Computed values

When the (11-20) surface of In3Al2AsSb4 (No. 160) (6.7-Å-thick slab) is calculated with DFT (r2SCAN), the ionization potential (IP) is 5.01 eV.